Crystal; Case; Method; Remark; Adsorption energy of the intact molecule, negative when bound [eV]
amorphous SiO2 with 4.1 OH per nm²; "RuO4 adsorbed on a full inhibitor layer of HCOOH (bound by HCOOH + OH* → CHO2* + H2O; 4.1 per nm²), less one molecule per cell,, 1.45 nm² cell"; rev-vdW-DF2//r²SCAN+rVV10; "not checked against measurements; one patch of a glass that a learned potential made; the slab has a lower form"; -0.49